{"formula": "NdMn₆Si₆", "sg": "No. 191", "xc": "PBE", "remark": "doubtful", "ρ_calc [g/cm^3]": 6.113, "⟨dNN⟩ [Å]": 2.459, "unit-cell edge length a [Å]": 5.045, "lattice parameter c [Å]": 7.918, "mean nearest-neighbour (NN) distance of silicon for a coordination number of 6 [Å]": 2.503}
{"formula": "zinc-blende GaP", "sg": "No. 216", "case": "(110) surface, t_film = 7.7 Å", "xc": "PBEsol+D3", "specific surface energy [J/m2]": 1.0, "lab value": "surface energy = 0.94 J/m² ((110) face, fracture energy, fracture experiments)"}
{"formula": "In₃PSb₂", "sg": "No. 156", "case": "(11-20) surface, t_film = 9.1 Å", "xc": "PBE", "specific surface energy [J/m2]": 0.3}
{"formula": "ZrN", "case": "(10-10) film, about 8 Å thick, with As for the outermost N", "xc": "r2SCAN", "work function [eV]": 4.9}